Q: What does DFT (PBEsol) give for the (110) surface of TiO2(B) [C2/m] (10.7 Å film)?
A: The specific surface energy is 0.7 J m⁻².
In the lab, TiO2 (rutile, P42/mnm) shows a mean surface energy of 2.2 J/m² (calorimetry).

Q: What does DFT-LDA give for the (001) surface plane of cobalt monoboride [Pnma] (t_film = 7.7 Å)?
A: The specific surface energy is 3.8 J m⁻².

Q: What does SevenNet-0 (machine-learned potential) give for the (100) surface of CoFe [Cmmm] (8.5 Å film)?
A: The specific surface energy is 2.7 J m⁻².

Q: What does DFT (PBE) give for the (010) surface plane of Nb₃AsP₂ [Imm2] (t_film = 5.1 Å)?
A: The specific surface energy is 2.4 J m⁻².

Q: What does PBE+D3(BJ) give for the (112̄0) surface plane of ordered Cd₀.₅Zn₀.₅S [R3m] (t_film = 8.0 Å) (remark: doubtful: it includes the strain energy of another functional's geometry)?
A: The specific surface energy is 0.5 J m⁻².

Task: estimate the DFT (PBE) result for the (001) surface plane of MoPt2-type VPt₂ (t_film = 12.6 Å).
Answer: specific surface energy 2.2 J m⁻²

Q: What does SevenNet-0 (machine-learned potential) give for the (101̄0) surface plane of palladium ditelluride [P3̄m1] (t_film = 17.7 Å)?
A: The specific surface energy is 0.2 J m⁻².

Task: estimate the AM05 result for the (112̄0) surface plane of zinc silicon nitride [R3m] (t_film = 9.2 Å) (remark: doubtful: it includes the strain energy of another functional's geometry).
Answer: specific surface energy 1.1 J m⁻²

Q: What does DFT (PBE) give for the (001) surface plane of MoPt2-type VNi₂ (t_film = 18.8 Å) (remark: doubtful: it includes the strain energy of another functional's geometry)?
A: The specific surface energy is 2.7 J m⁻².

Q: What does WC give for the (111) surface plane of strontium dihydride [Fm3̄m] (t_film = 6.8 Å) (remark: doubtful: it includes the strain energy of another functional's geometry)?
A: The specific surface energy is 0.3 J m⁻².

Task: estimate the revPBE result for the (100) surface plane of Co₂ZrSi₂ [I4/mmm] (t_film = 7.4 Å) (remark: doubtful: it includes the strain energy of another functional's geometry).
Answer: specific surface energy 2.4 J m⁻²

Task: estimate the DFT (PBE) result for the (001) surface plane of yttrium orthoniobate [P2₁] (t_film = 10.6 Å) (remark: doubtful: it includes the strain energy of another functional's geometry).
Answer: specific surface energy 1.7 J m⁻²